DFT results

According to r²SCAN shifted to the HSE06 gap + spin-orbit coupling, SrBi2SnS6 (R3) has a real part of the refractive index at 589 nm with the electric field perpendicular to c of 3.83 and a refractive index n in the crystallographic c direction at λ = 589 nm of 3.80.
At the r²SCAN shifted to the HSE06 gap + spin-orbit coupling level, Fr3Ca2I2Br5 (I4/mmm) shows a real part of the refractive index at 589 nm with the electric field perpendicular to c of 1.82 and a refractive index n in the crystallographic c direction at λ = 589 nm of 1.83.
According to r²SCAN+U shifted to the HSE06 gap, Mn3Cr2V(PO4)6 (P1) has a principal index of refraction at λ = 589 nm with vibration direction 42° from c of 1.93, a refractive index at 589 nm in a direction 21° from the b axis of 2.00 and a refractive index at 589 nm for light polarized at 44° to a of 2.07.
According to r²SCAN+rVV10 shifted to the HSE06 gap, MoO3Cl (P1) has a principal index of refraction at λ = 589 nm with vibration direction 43° from c of 2.02, a refractive index at 589 nm for light polarized at 17° to a of 2.21 and a refractive index at 589 nm in a direction 11° from the b axis of 2.39.
According to r²SCAN+rVV10 shifted to the HSE06 gap, C9H8O (P2_1/c) has a b-axis refractive index at 589 nm of 1.60, a refractive index at 589 nm for light polarized at 30° to a of 1.84 and a principal index of refraction at λ = 589 nm with vibration direction 33° from c of 2.50.
At the r²SCAN shifted to the HSE06 gap level, YSF (C2/m) shows a b-axis refractive index at 589 nm of 2.07, a principal refractive index at 589 nm (axis nearly normal to the ab plane) of 2.10 and a refractive index at 589 nm for light polarized at 6° to a of 2.25.
According to r²SCAN shifted to the HSE06 gap, BaPr2ZnO5 (I4/mcm) has a real part of the refractive index at 589 nm with the electric field perpendicular to c of 2.08 and a refractive index n in the crystallographic c direction at λ = 589 nm of 2.06.
According to r²SCAN shifted to the HSE06 gap, BaTi4O9 (Pmmn) has a refractive index along the a axis at 589 nm of 2.22, a b-axis refractive index at 589 nm of 2.23 and a refractive index n in the crystallographic c direction at λ = 589 nm of 2.28. In the lab, BaTi4O9 (Pmmn) shows a refractive index of 2.44 (orthorhombic, at 589 nm, greatest principal value) and a refractive index of 2.41 (orthorhombic, at 589 nm, middle principal value).